DFT results

r2SCAN predicts that the (10-11) surface of Ti4AlC3 [P63/mmc] has a surface energy γ of 2.32 J m-2. r2SCAN gives a (211) slab of cubic WGa4 [Im-3m] a surface energy γ of 1.67 J m-2.